* CaGe$_2$VO$_7$ (space group C2, no. 5): r2SCAN+U calculated nonpolar reference bandgap 0.43 eV